{"compound": "zinc-blende GaAs", "space_group": "F-43m", "system": "As_Ga–Mg_Ga, charge -1, atom: As with 4 As at 2.50 to 2.62 Å, part of the defect", "method": "HSE06 ΔSCF on r²SCAN geometries", "remark": "such values missed their lab check; one k-point can split like atoms by about 0.3 eV", "ΔEB(As 3d) relative to the perfect crystal [eV]": 0.59}